Calculated properties

Cu2InGaSe2Te2 (C2), (100) surface, 5.9 Å film / PBEsol+D3 / VBM depth below vacuum: 4.75 eV
Ag2MoBr6 (No. 148), two-dimensional structure, 1 layer / hybrid DFT (HSE06) / VBM depth below vacuum: 6.94 eV